Calculated properties

transition-state theory on HSE06-D3(BJ)//r²SCAN+rVV10 predicts that the reaction O-H* + O-Pd(acac)* → (O)2Pd* + Hacac (later ligand exchange; following O-H* + Pd(acac)2 → O-Pd(acac)* + Hacac; the grafted Pd is bonded to one O and one OH of the surface) on amorphous SiO2 with 4.1 OH per nm² (1.45 nm² cell) (remark: r2SCAN+rVV10 missed its lab check on barriers; may be largely strain; one patch of a glass that a learned potential made; the products lie above the transition state) has a log10 of the unimolecular rate constant in s⁻¹ from the start of the path, 100 °C of -0.4, a log10 of the unimolecular rate constant in s⁻¹ from the start of the path, 200 °C of 2.4, a log10 of the unimolecular rate constant in s⁻¹ from the start of the path, 300 °C of 4.2 and a log10 of the unimolecular rate constant in s⁻¹ from the start of the path, 400 °C of 5.5.

transition-state theory on RPBE//r²SCAN+rVV10 predicts that the reaction C2H2(g) → C2H2* (addition to dangling bonds; one C atom bonds to each site) at two neighbouring rebonded atoms at a step's foot (bare Si and bare Si) on clean Si(001)-2×1 with rebonded SB steps (4.73 nm² cell) (remark: r2SCAN+rVV10 missed its lab check on barriers; a barrierless path may exist; a higher saddle may lie on the way; a lower path may exist; a structure isn't fully relaxed; its electronic state is in doubt; the saddle may be that of another motion; the steps were kept buckled, though a level form with spins is lower in some methods; the surface has already gained unpaired spins) has a log10[k(400 °C)/s⁻¹], starting from the adsorbed state of -0.5, a log10[k(600 °C)/s⁻¹], starting from the adsorbed state of 3.0, a log10[k(800 °C)/s⁻¹], starting from the adsorbed state of 5.2 and a log10[k(1000 °C)/s⁻¹], starting from the adsorbed state of 6.8.

transition-state theory on rev-vdW-DF2//r²SCAN+rVV10 gives the reaction N-H* + HfBr4 → N-HfBr3* + HBr (first ligand exchange) on beta-Si3N4 (0001) surface, 6.0 NH2/nm² + 6.0 NH/nm² (A = 1.50 nm² per surface cell) (remark: r2SCAN+rVV10 missed its lab check on barriers; a lower path may exist; the products lie above the transition state) a log10[k(100 °C)/s⁻¹], starting from the adsorbed state of 3.5 and a log10[k(200 °C)/s⁻¹], starting from the adsorbed state of 5.3.

transition-state theory on rev-vdW-DF2//r²SCAN+rVV10 predicts that the reaction Ge-H* + TiCl4 → Ge-Cl* + TiHCl3 (ligand's swap with surface hydrogen) on Ge(100)-(2×1)-H with singly H-terminated dimer atoms (A = 1.28 nm² per surface cell) (remark: not checked against measurements; the products lie above the transition state) has a log10[k(300 °C)/s⁻¹], starting from the adsorbed state of 3.5 and a log10[k(400 °C)/s⁻¹], starting from the adsorbed state of 4.7.

transition-state theory on rev-vdW-DF2//r²SCAN+rVV10 gives the reaction SnH2* → SnH* + H* (decomposition of an adsorbed fragment; the group's H moves to a surface Ge atom that is two bonds from its site) bridging the two atoms of one dimer (Ge and Ge) on otherwise clean Si(001)-2×1 with a top layer of Ge (in-plane supercell area of 2.36 nm²) (remark: r2SCAN+rVV10 missed its lab check on barriers) a log10 of the first-order rate constant for barrier crossing in 1/s at 400 °C of 10.0, a log10 of the first-order rate constant for barrier crossing in 1/s at 600 °C of 10.5, a log10 of the first-order rate constant for barrier crossing in 1/s at 800 °C of 10.9 and a log10 of the first-order rate constant for barrier crossing in 1/s at 1000 °C of 11.2.